Simulation summary

r2SCAN+rVV10 predicts that tetragonal P42/nmc ZrO2 with Ba substituting 3.12% of the cation sites and charge-compensating vacancies on 1.56% of the O sites (clamped to the polar phase's (111) plane at -1% biaxial strain, in its own lowest orientation, one quasi-random Zr31BaO63 cell) (remark: this method missed its lab check; linear only in small fields) has a mean static k value at fixed strain of 52.4, a clamped out-of-plane static dielectric constant, with the fourfold axis tilted about 55° from the normal of 66.5, a smallest principal component of the clamped static dielectric tensor of 20.9, a median principal value of the static relative permittivity tensor, constant strain of 50.4 and a highest principal static k value at fixed strain of 85.9. DFT-LDA predicts that polar orthorhombic (Pca21) HfO2 with Al on 6.25% of the cation sites and compensating vacancies on 1.56% of the O sites ((111) film at +1% biaxial strain, one quasi-random Hf30Al2O63 cell) (remark: not checked against measurements) has a mean static k value at fixed strain of 23.2, a film k value (static, out-of-plane, fixed strain) of 24.3, a direction-averaged optical permittivity of 5.05, a κ along the long axis a (static, fixed strain) of 19.7, a static dielectric constant along b at fixed strain of 24.2 and a low-frequency dielectric constant along [001], the polar axis, at constant strain of 25.6. GGA-PBEsol gives tetragonal P42/nmc ZrO2 with Yb substituting 12.5% of the cation sites and charge-compensating vacancies on 3.12% of the O sites (stress-free, one quasi-random Zr28Yb4O62 cell) (remark: the same calculation in r2SCAN+rVV10 missed its lab check) a mean static k value at fixed strain of 35.8, a smallest principal component of the clamped static dielectric tensor of 26.7, a median principal value of the static relative permittivity tensor, constant strain of 39.2 and a highest principal static k value at fixed strain of 41.5. DFT-LDA predicts that tetragonal P42/nmc Hf0.5Zr0.5O2 with Mg substituting 3.12% of the cation sites and charge-compensating vacancies on 1.56% of the O sites (clamped to the polar phase's (111) plane at -2% biaxial strain, in its own lowest orientation, one quasi-random Zr16Hf15MgO63 cell) (remark: the same calculation in r2SCAN+rVV10 missed its lab check; the tetragonal cell is distorted, and is tetragonal only on average) has a mean static k value at fixed strain of 32.6, a clamped out-of-plane static dielectric constant, with the fourfold axis tilted about 55° from the normal of 37.2, a smallest principal component of the clamped static dielectric tensor of 19.4, a median principal value of the static relative permittivity tensor, constant strain of 34.7 and a highest principal static k value at fixed strain of 43.8. r2SCAN+rVV10 predicts that Pca2₁ Hf0.5Zr0.5O2 with 6.25% La on cation sites, compensated by vacancies on 1.56% of O sites ((001) film at 0% biaxial strain, one quasi-random Hf15Zr15La2O63 cell) (remark: not checked against measurements) has a mean static k value at fixed strain of 23.8, a film k value (static, out-of-plane, fixed strain) of 25.6, a direction-averaged optical permittivity of 4.86, a κ along the long axis a (static, fixed strain) of 21.0, a static dielectric constant along b at fixed strain of 24.8 and a low-frequency dielectric constant along [001], the polar axis, at constant strain of 25.6. DFT-LDA predicts that monoclinic ZrO2, space group P21/c, doped with strontium (3.12% of cation sites) and containing 1.56% compensating oxygen vacancies (clamped to the polar phase's (001) plane at +2% biaxial strain, in its own lowest orientation, one quasi-random Zr31SrO63 cell) (remark: not checked against measurements) has a mean static k value at fixed strain of 19.3, an ε_zz(0) at fixed strain, z along the film normal, long and twofold axes perpendicular to z of 21.8, a direction-averaged optical permittivity of 5.20, a smallest principal component of the clamped static dielectric tensor of 16.4, a median principal value of the static relative permittivity tensor, constant strain of 19.8 and a highest principal static k value at fixed strain of 21.8. DFT-LDA gives tetragonal (P42/nmc) HfO2 with La on 6.25% of the cation sites and compensating vacancies on 1.56% of the O sites (stress-free, one quasi-random Hf30La2O63 cell) (remark: the same calculation in r2SCAN+rVV10 missed its lab check; the tetragonal cell is distorted, and is tetragonal only on average) a mean static k value at fixed strain of 33.9, a smallest principal component of the clamped static dielectric tensor of 24.3, a median principal value of the static relative permittivity tensor, constant strain of 30.7 and a highest principal static k value at fixed strain of 46.5. r2SCAN+rVV10 predicts that Pca2₁ ZrO2 with 6.25% In on cation sites, compensated by vacancies on 1.56% of O sites ((001) film at +2% biaxial strain, one quasi-random Zr30In2O63 cell) (remark: not checked against measurements) has a mean static k value at fixed strain of 27.0, a film k value (static, out-of-plane, fixed strain) of 29.2, a direction-averaged optical permittivity of 4.99, a κ along the long axis a (static, fixed strain) of 21.8, a static dielectric constant along b at fixed strain of 29.9 and a low-frequency dielectric constant along [001], the polar axis, at constant strain of 29.2. r2SCAN+rVV10 predicts that Hf0.5Zr0.5O2:(La,Ta) in the polar Pca2₁ phase, on 3.12% and 3.12% of cation sites respectively (stress-free, one quasi-random Hf15Zr15LaTaO64 cell) has a mean static k value at fixed strain of 23.8, a κ along the long axis a (static, fixed strain) of 20.7, a static dielectric constant along b at fixed strain of 25.9 and a low-frequency dielectric constant along [001], the polar axis, at constant strain of 24.8. r²SCAN predicts that monoclinic (P21/c) Hf0.5Zr0.5O2 with Si on 6.25% of the cation sites (clamped to the polar phase's (001) plane at -2% biaxial strain, in its own lowest orientation, one quasi-random Hf15Zr15Si2O64 cell) (remark: not checked against measurements; the monoclinic phase is strongly distorted) has a mean static k value at fixed strain of 19.3, an out-of-plane static permittivity at fixed strain, long axis along the film normal and twofold axis in plane of 17.4, a direction-averaged optical permittivity of 4.61, a smallest principal component of the clamped static dielectric tensor of 16.3, a median principal value of the static relative permittivity tensor, constant strain of 18.3 and a highest principal static k value at fixed strain of 23.2. GGA-PBEsol predicts that Pca2₁ HfO2 with 6.25% Y on cation sites, compensated by vacancies on 1.56% of O sites ((111) film at +2% biaxial strain, one quasi-random Hf30Y2O63 cell) (remark: not checked against measurements) has a mean static k value at fixed strain of 25.7, a film k value (static, out-of-plane, fixed strain) of 23.8, a direction-averaged optical permittivity of 5.05, a κ along the long axis a (static, fixed strain) of 21.4, a static dielectric constant along b at fixed strain of 27.4 and a low-frequency dielectric constant along [001], the polar axis, at constant strain of 28.3. HSE gives polar orthorhombic (Pca21) Hf0.5Zr0.5O2 with Sm on 18.8% of the cation sites and compensating vacancies on 4.69% of the O sites (stress-free, one quasi-random Hf13Zr13Sm6O61 cell) (remark: the polar phase is strongly distorted; a more distorted form of the stress-free polar phase is lower) a mean static k value at fixed strain of 24.9, a κ along the long axis a (static, fixed strain) of 21.2, a static dielectric constant along b at fixed strain of 24.4 and a low-frequency dielectric constant along [001], the polar axis, at constant strain of 29.0. r²SCAN predicts that Pca2₁ HfO2 with 3.12% Sr on cation sites, compensated by vacancies on 1.56% of O sites ((001) film at -3% biaxial strain, one quasi-random Hf31SrO63 cell) (remark: not checked against measurements) has a mean static k value at fixed strain of 19.6, a film k value (static, out-of-plane, fixed strain) of 21.6, a direction-averaged optical permittivity of 4.69, a κ along the long axis a (static, fixed strain) of 17.5, a static dielectric constant along b at fixed strain of 19.9 and a low-frequency dielectric constant along [001], the polar axis, at constant strain of 21.6. r²SCAN gives tantalum and nitrogen co-doped monoclinic Hf0.5Zr0.5O2 (P21/c) with cation-site and anion-site dopant fractions of 6.25% and 3.12% respectively (stress-free, one quasi-random Hf15Zr15Ta2O62N2 cell) a mean static k value at fixed strain of 19.3, a smallest principal component of the clamped static dielectric tensor of 16.0, a median principal value of the static relative permittivity tensor, constant strain of 20.3 and a highest principal static k value at fixed strain of 21.7. r²SCAN gives monoclinic (P21/c) HfO2 with Al on 12.5% of the cation sites and Ta on 12.5% of the cation sites (stress-free, one quasi-random Hf24Al4Ta4O64 cell) a mean static k value at fixed strain of 19.1, a smallest principal component of the clamped static dielectric tensor of 16.1, a median principal value of the static relative permittivity tensor, constant strain of 19.7 and a highest principal static k value at fixed strain of 21.5. GGA-PBEsol predicts that tetragonal HfO2 (P42/nmc) whose O sites are 3.12% vacant, uncompensated (clamped to the polar phase's (001) plane at 0% biaxial strain, in its own lowest orientation, Hf32O62 cell) (remark: the same calculation in r2SCAN+rVV10 missed its lab check; the tetragonal cell is distorted, and is tetragonal only on average; functionals disagree widely) has a mean static k value at fixed strain of 23.0, a strain-clamped static relative permittivity normal to the film, fourfold axis perpendicular to the film normal of 24.8, a smallest principal component of the clamped static dielectric tensor of 20.1, a median principal value of the static relative permittivity tensor, constant strain of 23.1 and a highest principal static k value at fixed strain of 25.7. r²SCAN gives germanium-doped monoclinic Hf0.5Zr0.5O2, S.G. P21/c, 3.12% cation-site doping, 3.12% of O sites vacant and uncompensated (stress-free, one quasi-random Zr16Hf15GeO62 cell) (remark: not checked against measurements) a mean static k value at fixed strain of 19.0, a direction-averaged optical permittivity of 4.85, a smallest principal component of the clamped static dielectric tensor of 15.7, a median principal value of the static relative permittivity tensor, constant strain of 19.6 and a highest principal static k value at fixed strain of 21.8. DFT-LDA gives rs-MgO (16-f.u. supercell, 4 Mg replaced with Be) (one quasi-random cell, (111) film at -1% biaxial strain, space group P1, pseudocubic axes a ≤ b ≤ c, single domain at 0 K and fixed strain) (remark: the same calculation in r2SCAN+rVV10 missed its lab check; for one orientation of the dopants; r2SCAN+rVV10 misses the rise in permittivity seen in real (Be,Mg)O films) a mean zero-frequency dielectric permittivity ε(0) of 9.76, a zero-frequency dielectric constant for E ⊥ film plane of 9.05, a static dielectric tensor component ε_aa of 9.98, a b-axis static k value of 9.32 and a static permittivity parallel to the c axis of 9.97. r2SCAN+rVV10 predicts that tetragonal P42/nmc ZrO2 with Al substituting 6.25% of the cation sites and charge-compensating vacancies on 1.56% of the O sites (clamped to the polar phase's (001) plane at -3% biaxial strain, in its own lowest orientation, one quasi-random Zr30Al2O63 cell) (remark: this method missed its lab check) has a mean static k value at fixed strain of 35.4, a static relative permittivity perpendicular to the film (constant strain, fourfold axis normal to the film) of 18.5, a smallest principal component of the clamped static dielectric tensor of 18.4, a median principal value of the static relative permittivity tensor, constant strain of 37.5 and a highest principal static k value at fixed strain of 50.2. DFT-LDA predicts that ZrO2:(Gd,Nb) in the polar Pca2₁ phase, on 3.12% and 3.12% of cation sites respectively (stress-free, one quasi-random Zr30GdNbO64 cell) has a mean static k value at fixed strain of 25.0, a κ along the long axis a (static, fixed strain) of 21.7, a static dielectric constant along b at fixed strain of 27.4 and a low-frequency dielectric constant along [001], the polar axis, at constant strain of 26.1. HSE gives polar orthorhombic ZrO2 (space group Pca2_1) with 3.12% of the cations replaced by Y and 1.56% of the anions replaced by F (stress-free, one quasi-random Zr31YO63F cell) a mean static k value at fixed strain of 24.5, a κ along the long axis a (static, fixed strain) of 20.8, a static dielectric constant along b at fixed strain of 26.4 and a low-frequency dielectric constant along [001], the polar axis, at constant strain of 26.4. DFT-LDA gives rs-MgO (16-f.u. supercell, 5 Mg replaced with Be) (lowest arrangement found, stress-free, space group P1, pseudocubic axes a ≤ b ≤ c, single domain at 0 K and fixed strain) (remark: the same calculation in r2SCAN+rVV10 missed its lab check; the rock-salt cell is probably only metastable; r2SCAN+rVV10 misses the rise in permittivity seen in real (Be,Mg)O films) a mean zero-frequency dielectric permittivity ε(0) of 9.75, a static dielectric tensor component ε_aa of 9.53, a b-axis static k value of 9.70 and a static permittivity parallel to the c axis of 10.0. GGA-PBEsol gives Pca2₁ HfO2 with 3.12% Ca on cation sites, compensated by vacancies on 1.56% of O sites ((001) film at -1% biaxial strain, one quasi-random Hf31CaO63 cell) (remark: not checked against measurements) a mean static k value at fixed strain of 21.3, a film k value (static, out-of-plane, fixed strain) of 22.2, a direction-averaged optical permittivity of 5.07, a κ along the long axis a (static, fixed strain) of 19.1, a static dielectric constant along b at fixed strain of 22.7 and a low-frequency dielectric constant along [001], the polar axis, at constant strain of 22.2. r2SCAN+rVV10 with PBEsol's Born charges and ε∞ gives anatase-phase TiO2 in which 2 Sc and 1 W replace Ti atoms in a cell of 8 formula units (lowest arrangement found, stress-free, space group Cm, the ideal anatase cell's axes a ≤ b, single domain at 0 K and fixed strain) (remark: this method missed its lab check; a very soft mode makes the permittivity uncertain along one axis; functionals disagree over twofold along one direction; functionals disagree on whether it's polar; the cell is polar, so this may be a frozen ferroelectric's response) a mean zero-frequency dielectric permittivity ε(0) of 128, a static dielectric tensor component ε_aa of 286, a b-axis static k value of 75.3 and a static permittivity parallel to the c axis of 21.1. r2SCAN+rVV10 with PBEsol's Born charges and ε∞ gives anatase-phase TiO2 in which 1 Mg and 2 Ta replace Ti atoms in a cell of 16 formula units (lowest arrangement found, stress-free, space group P-4m2, the ideal anatase cell's axes a ≤ b, single domain at 0 K and fixed strain) (remark: this method missed its lab check) a mean zero-frequency dielectric permittivity ε(0) of 44.7, a static dielectric tensor component ε_aa of 55.4, a b-axis static k value of 55.4 and a static permittivity parallel to the c axis of 23.2. r2SCAN+rVV10 predicts that P42/nmc tetragonal Hf0.5Zr0.5O2:(Nb,N), Nb on 12.5% of cation sites, N on 6.25% of anion sites (stress-free, one quasi-random Hf14Zr14Nb4O60N4 cell) (remark: this method missed its lab check) has a mean static k value at fixed strain of 59.0, a smallest principal component of the clamped static dielectric tensor of 19.1, a median principal value of the static relative permittivity tensor, constant strain of 72.7 and a highest principal static k value at fixed strain of 85.2. DFT-LDA predicts that anatase-phase TiO2 in which 1 Ga and 1 Sb replace Ti atoms in a cell of 8 formula units (lowest arrangement found, stress-free, space group P-42m, the ideal anatase cell's axes a ≤ b, single domain at 0 K and fixed strain) (remark: the same calculation in r2SCAN+rVV10 missed its lab check) has a mean zero-frequency dielectric permittivity ε(0) of 31.1, a static dielectric tensor component ε_aa of 37.1, a b-axis static k value of 37.1 and a static permittivity parallel to the c axis of 19.0. GGA-PBEsol predicts that polar orthorhombic (Pca21) ZrO2 with La on 6.25% of the cation sites, Ga on 6.25% of the cation sites and compensating vacancies on 3.12% of the O sites (stress-free, one quasi-random Zr28La2Ga2O62 cell) (remark: the polar phase is strongly distorted; linear only in small fields) has a mean static k value at fixed strain of 40.6, a κ along the long axis a (static, fixed strain) of 22.7, a static dielectric constant along b at fixed strain of 32.0 and a low-frequency dielectric constant along [001], the polar axis, at constant strain of 67.1. GGA-PBEsol gives monoclinic (P21/c) ZrO2 with Sn on 25% of the cation sites (stress-free, one quasi-random Zr24Sn8O64 cell) a mean static k value at fixed strain of 21.0, a smallest principal component of the clamped static dielectric tensor of 16.5, a median principal value of the static relative permittivity tensor, constant strain of 20.9 and a highest principal static k value at fixed strain of 25.6. GGA-PBEsol gives tetragonal P42/nmc ZrO2 with La substituting 6.25% of the cation sites and charge-compensating vacancies on 1.56% of the O sites (clamped to the polar phase's (001) plane at 0% biaxial strain, in its own lowest orientation, one quasi-random Zr30La2O63 cell) (remark: the same calculation in r2SCAN+rVV10 missed its lab check; functionals disagree widely) a mean static k value at fixed strain of 60.5, a strain-clamped static relative permittivity normal to the film, fourfold axis perpendicular to the film normal of 75.0, a smallest principal component of the clamped static dielectric tensor of 21.6, a median principal value of the static relative permittivity tensor, constant strain of 65.5 and a highest principal static k value at fixed strain of 94.4. r²SCAN gives germanium-doped monoclinic Hf0.5Zr0.5O2, S.G. P21/c, 6.25% cation-site doping, 1.56% of O sites vacant and uncompensated (stress-free, one quasi-random Hf15Zr15Ge2O63 cell) (remark: not checked against measurements) a mean static k value at fixed strain of 18.7, a direction-averaged optical permittivity of 4.72, a smallest principal component of the clamped static dielectric tensor of 16.1, a median principal value of the static relative permittivity tensor, constant strain of 19.1 and a highest principal static k value at fixed strain of 20.9. r²SCAN gives the polar Pca2₁ phase of ZrO2 with 6.25 cat.% Ge ((001) film at +1% biaxial strain, one quasi-random Zr30Ge2O64 cell) (remark: not checked against measurements) a mean static k value at fixed strain of 29.3, a film k value (static, out-of-plane, fixed strain) of 33.0, a direction-averaged optical permittivity of 4.96, a κ along the long axis a (static, fixed strain) of 20.9, a static dielectric constant along b at fixed strain of 33.8 and a low-frequency dielectric constant along [001], the polar axis, at constant strain of 33.0.